r2SCAN predicts that Ce on Al's site in YAG (Y3Al5O12) [Ia-3d] (on the 16a site with 6 O neighbours at a mean 1.92 Å) has a QTAIM charge of the Ce atom with the defect in the +1 charge state of 2.37 e and a QTAIM charge of the Ce atom with the defect in the 0 charge state of 2.08 e.